Calculated properties

1. Na$_{2}$ZnSiO$_{4}$ in No. 7: DD-r2SCANH with spin-orbit coupling excess of the least direct gap over the band gap by DD-r2SCANH 0.20 eV
2. CuZnBeInSe$_{4}$ in No. 82: DD-r2SCANH with spin-orbit coupling excess of the least direct gap over the band gap by DD-r2SCANH 0.00 eV
3. C$_{4}$N$_{6}$ in No. 64: DD-r2SCANH excess of the least direct gap over the band gap by DD-r2SCANH 0.00 eV
4. AgIn$_{3}$P$_{2}$Se$_{2}$ in No. 115: DD-r2SCANH with spin-orbit coupling excess of the least direct gap over the band gap by DD-r2SCANH 0.00 eV
5. perovskite YGaO$_{3}$: DD-r2SCANH with spin-orbit coupling excess of the least direct gap over the band gap by DD-r2SCANH 0.00 eV
6. Mg2HgCdS4 in I-42m: DD-r2SCANH with spin-orbit coupling excess of the least direct gap over the band gap by DD-r2SCANH 0.00 eV
7. TlSbO$_{4}$ in No. 14: DD-r2SCANH with spin-orbit coupling excess of the least direct gap over the band gap by DD-r2SCANH 0.06 eV
8. Sc$_{2}$GeO$_{5}$ in No. 15: DD-r2SCANH with spin-orbit coupling excess of the least direct gap over the band gap by DD-r2SCANH 0.00 eV